First-principles data

Q: What does PET-OMat-S (machine-learned potential) give for ordered Hg0.5Zn0.5S (space group P3m1) (same cell size and shape as HgZnSe2) (remark: without LO-TO splitting)?
A: The maximum zone-center phonon frequency (no LO-TO splitting) is 245 cm^-1.

Task: estimate the PET-OMat-S (machine-learned potential) result for ordered Ga0.5Al0.5As0.5Sb0.5 (space group R3m) (+2% biaxial strain in (0001), no Poisson relaxation).
Answer: lowest optical phonon frequency at Γ (imaginary shown as negative) 54.69 cm^-1

Q: What does DFT-PBEsol give for AsGa7P6 (space group R3m)?
A: The ΔH_f is -0.39 eV atom⁻¹.

Task: estimate the DFT-PBEsol result for ordered Cd0.5Hg0.5Se (space group P-4m2).
Answer: volume per atom 28.6 Å³ per atom

Q: What does DFT-PBE give for Cu3Ru (space group C2/m)?
A: The DOS near E_F (about ±0.2 eV) is 0.534 states/eV per atom and the mean Fermi velocity ⟨v_F⟩ is 4.080 10⁵ m/s.

Q: What does mBJ give for pseudocubic CdIn2Se4 (+1% biaxial strain parallel to (001)) (remark: doubtful)?
A: The harmonic average of the effective mass of holes over crystal directions is 0.576 m_0.

Q: What does vdW-DF give for ordered Cd0.25Hg0.25Zn0.5S (space group Cm)?
A: The volume per atom is 25.0 Å³ per atom.

Q: What does DFT-PBE give for ZrTiSi2 (space group P-6m2)?
A: The volume per atom is 18.0 Å³ per atom.